Computed values

With ωB97M-V/SMD//B3LYP-D4 with no outer waters, we obtain for [Mn(C2H3O2)2(H2O)3] in aqueous solution (distorted octahedral, sextet, ligand bound by 3 carboxyl O; ligand, in any protonation state: acetate) an IAO partial charge of Mn of 1.43 e, a mean intrinsic atomic orbital charge per acetate ligand of -0.78 e, an average H2O ligand charge (IAO) of 0.04 e, a highest IAO charge on any H atom of 0.432 e and an unpaired spin population on the Mn atom of 4.80. With ωB97M-V/SMD//B3LYP-D4 with no outer waters, we obtain for [Mn(NO3)2(H2O)4] in aqueous solution (pentagonal bipyramidal, sextet, ligand bound by 3 O; ligand, in any protonation state: nitrate) an IAO partial charge of Mn of 1.46 e, a mean intrinsic atomic orbital (IAO) charge per NO3 ligand of -0.86 e, an average H2O ligand charge (IAO) of 0.07 e, a highest IAO charge on any H atom of 0.435 e and an unpaired spin population on the Mn atom of 4.81.